Simulation summary

Formula; Symmetry; System; Method; Result; measured
Ruddlesden–Popper Cs₂SnI₄; -; -; r²SCAN+rVV10 with independent particles and HSE06's gap; "ε∞ (IPA) 5.65; polarization anisotropy of the absorption onset 1.39 eV; photovoltaic efficiency limit for an absorber thickness of 500 nm 33.4 %; linear absorption coefficient at a wavelength of 589 nm 13.68 per μm"; -
hexagonal SrNiO3; P63/mmc; -; r²SCAN with independent particles and r²SCAN's gap; "ε∞ (IPA) 7.07; polarization anisotropy of the absorption onset 0.11 eV"; -
CaGa2As2; R-3m; -; an independent-particle absorption spectrum (r²SCAN, shifted to HSE06's gap); "ε∞ (IPA) 12.00; IPA birefringence Δn(0) in the static limit 0.231; static refractive index in the independent-particle approximation 3.46; polarization anisotropy of the absorption onset 0.91 eV; calculated absorption onset relative to the band gap 0.48 eV"; -
trigonal GaAlSb₂; P3m1; -; r²SCAN+rVV10 with independent particles and r²SCAN+rVV10's gap; "ε∞ (IPA) 12.38; polarization anisotropy of the absorption onset 0.39 eV"; -
rhombohedral Sn₂SeS₃; R-3m; -; r²SCAN+rVV10 with independent particles and r²SCAN+rVV10's gap; "ε∞ (IPA) 7.71; polarization anisotropy of the absorption onset 0.12 eV"; -
Na3BN2; P42/mnm; -; an independent-particle absorption spectrum (r²SCAN+rVV10, shifted to HSE06's gap); "ε∞ (IPA) 3.20; Vd 20.0; polarization anisotropy of the absorption onset 0.25 eV; calculated absorption onset relative to the band gap 0.68 eV"; -
triclinic Nb₂O₂Br₃Cl; P1; -; an independent-particle absorption spectrum (r²SCAN+D4, shifted to HSE06's gap); "ε∞ (IPA) 5.39; calculated absorption onset relative to the band gap 0.29 eV"; -
CuMgF5; C2/c; -; r²SCAN with independent particles and HSE06's gap; "ε∞ (IPA) 2.78; Vd 8.9; polarization anisotropy of the absorption onset 0.12 eV; linear absorption coefficient at a wavelength of 589 nm 0.00 per μm"; -
trigonal GaSe; P-3m1; -; r²SCAN+rVV10 with independent particles and HSE06's gap; "ε∞ (IPA) 7.18; polarization anisotropy of the absorption onset 1.27 eV; photovoltaic efficiency limit for an absorber thickness of 500 nm 20.8 %; linear absorption coefficient at a wavelength of 589 nm 1.23 per μm"; GaSe (phase not stated): electronic permittivity = 6.55
ThTe2Br2; C2/m; -; an independent-particle absorption spectrum (r²SCAN+D4, shifted to HSE06's gap); "ε∞ (IPA) 6.92; IPA birefringence Δn(0) in the static limit 0.819; static refractive index in the independent-particle approximation 2.63; calculated absorption onset relative to the band gap 0.98 eV"; -
triclinic SbOF₃; P-1; -; r²SCAN+rVV10 with independent particles and HSE06's gap; "ε∞ (IPA) 2.62; Vd 47.9; polarization anisotropy of the absorption onset 0.58 eV; linear absorption coefficient at a wavelength of 589 nm 0.00 per μm"; -
monoclinic In₂Nb₃Br₉; C2/m; -; r²SCAN+rVV10 with independent particles and HSE06's gap; "ε∞ (IPA) 7.57; polarization anisotropy of the absorption onset 0.03 eV; photovoltaic efficiency limit for an absorber thickness of 50 nm 17.1 %; linear absorption coefficient at a wavelength of 589 nm 0.08 per μm"; -
K2SeF6; P-3m1; -; r²SCAN with independent particles and HSE06's gap; "ε∞ (IPA) 2.67; Vd 32.9; polarization anisotropy of the absorption onset 0.02 eV; linear absorption coefficient at a wavelength of 589 nm 0.00 per μm"; -
orthorhombic CsLuZnTe₃; Cmcm; -; r²SCAN+rVV10 with independent particles and r²SCAN+rVV10's gap; "ε∞ (IPA) 6.85; polarization anisotropy of the absorption onset 0.78 eV"; -
triclinic SiClF₂; P-1; -; r²SCAN+rVV10 with independent particles and HSE06's gap; "ε∞ (IPA) 2.68; Vd 8.0; polarization anisotropy of the absorption onset 3.28 eV; photovoltaic efficiency limit for an absorber thickness of 500 nm 5.5 %; linear absorption coefficient at a wavelength of 589 nm 0.00 per μm"; -
rhombohedral CaSn(BO₃)₂; R-3; gap: HSE06, wavelength: 589, thickness: 500; r²SCAN with independent particles and HSE06's gap; ε∞ (IPA) 2.97; -